Calculated properties

We ran LDA on monoclinic lanthanum orthophosphate and found that its high-frequency dielectric constant ε$_∞$ is 3.64. We ran B3LYP on Sr$_2$Si$_5$N$_8$ (space group Pmn2$_1$, orthorhombic) and found that its cell length a is 5.742 Å, its b-axis length is 6.861 Å and its c-axis lattice parameter is 9.388 Å. We ran B3LYP on HfAg (space group P4/nmm, tetragonal) and found that its enthalpy of formation is -0.1 eV atom⁻¹. We ran r2SCAN+rVV10 on bcc caesium and found that its cohesive energy per atom is 0.78 eV atom⁻¹. As measured, it has a cohesive energy of 0.81 eV per atom (0 K).